DFT results

Ge2 Ir1 Sc3 Zn3 (P-62m) by DFT (r2SCAN) -> lightness in the CIE L*a*b* color space 73, a* 10, CIE 1976 b* coordinate -4, C* 11
Al1 Co1 V6 (Pm-3) by DFT (r2SCAN) -> density of states at the Fermi energy 1.06 per eV per atom
Ag1 As1 Li2 S4 (I-42m) by DFT (r2SCAN) -> dNN(As–S) 2.18 angstrom, dNN(Li–S) 2.40 angstrom, dNN(Ag–S) 2.58 angstrom
Ni2AgSi4 (R-3m) by DFT (r2SCAN) -> mean imaginary dielectric constant ε₂ due to interband transitions at wavelengths of 800 to 2500 nm 16
Ag1 Al2 Sc2 (C2/m) by DFT (r2SCAN) -> imaginary dielectric function ε2 (interband only) at 0.5 eV 85, imaginary dielectric function ε2 (interband only) at 0.75 eV 49, imaginary dielectric function ε2 (interband only) at 1 eV 37, imaginary dielectric function ε2 (interband only) at 1.25 eV 28, imaginary dielectric function ε2 (interband only) at 1.5 eV 20, imaginary dielectric function ε2 (interband only) at 2 eV 12
C₁₃H₈Cl₄N₂ (P-1) by r2SCAN+rVV10 -> dNN(H–N) 1.03 angstrom, dNN(C–H) 1.08 angstrom, dNN(C–N) 1.29 angstrom, minimum C–C interatomic distance 1.38 angstrom, dNN(C–Cl) 1.73 angstrom
Eu1 Fe2 P2 (I4/mmm) by DFT (r2SCAN) -> europium electric field gradient (Vzz) -4.42 ×10²¹ V/m², asymmetry parameter of the electric field gradient at Eu 0.29, magnitude of CQ(Eu) 96.4 MHz, max. NQR freq. (Eu) 28.5 MHz, iron electric field gradient (Vzz) 1.96 ×10²¹ V/m², asymmetry parameter of the electric field gradient at Fe 0.20
As1 Cr1 O5 (P2₁/c) by r2SCAN+U+rVV10 -> VB effective density of states at 300 K 3.9e+20 per cm³, energy offset ΔE to the next same-spin valence band 0.00 eV, energy separation between the spin-up and spin-down valence-band maxima 0.55 eV